First-principles data

Compound & Symmetry & Theory & Result \\
\hline
Sc$_{4}$MgCu$_{2}$Ag & R-3m & r²SCAN & mean atomic volume 19 Å³/atom \\
ZrAgAuIn & F-43m & r²SCAN & R at λ = 450 nm 54 %; R at λ = 550 nm 52 %; R at λ = 633 nm 46 %; R at λ = 650 nm 46 % \\
YFeAl$_{4}$ & Pmma & r²SCAN & ΔH$_{f}$ -0.4 eV atom⁻¹ \\
FrPuF6 & R-3 & r²SCAN & energy separation to the next valence band of the same spin 0.00 eV; energy separation between the spin-up and spin-down valence-band maxima 1.34 eV \\